Calculated properties

| Compound | System | Method | Remark | Result |
|---|---|---|---|---|
| F occupying the oxygen site in amorphous 1:4:1 In-Ga-Zn oxide | q = +1, fluoride, d(F–Ga) = 1.98 Å, 2.15 Å | DFT-r2SCAN | a learned potential made the glass | wavenumber of the highest harmonic normal mode of the defect in a frozen host 327 cm^-1; AIM charge q(F) of that atom -0.80 e |
| Cl interstitial in amorphous In-Ga-Zn-O (In:Ga:Zn = 3:1:1) | charge -1, as a chloride ion, with Cl bonded to Zn at 2.36 Å, In at 2.60 Å, In at 2.62 Å | DFT-r2SCAN | a learned potential made the glass | wavenumber of the highest harmonic normal mode of the defect in a frozen host 274 cm^-1; AIM charge q(Cl) of that atom -0.65 e |